Task: estimate the r2SCAN on r2SCAN+rVV10 geometries result for a Pca2_1 HfO2 (001) slab in vacuum (6 cation layers) (polar axis c, 1×2 cell, with 2 × (OH⁻ added on the positive face and H⁺ added on the negative face), doped with 1 Zr for Hf per 52 Å² cell, dopants in the middle layers) (remark: not checked against measurements).
Answer: solution energy (taking up monoclinic ZrO2 and giving off monoclinic HfO2) -0.018 eV per Zr